Calculated properties

We ran MACE-MPA-0 (machine-learned potential) on ZrTi5S8 (Cmmm) and found that its ΔE_f is -1.4 eV per atom.
We ran GGA-PBEsol on SrGe3Te4 (Pm) (in the BaGe3Te4 lattice) and found that its calculated band gap E_g is 0.4 eV.